WC run on Fe2MgO3 (C2/m) (remark: not the ground state) finished: electronic density of states near the Fermi level (within about 0.4 eV) = 0.574 states/eV per atom, maximum spin magnetic moment on a single atom = 3.442 μB
HSE run on AgLaAlCa (P4mm) finished: bulk modulus B = 42 GPa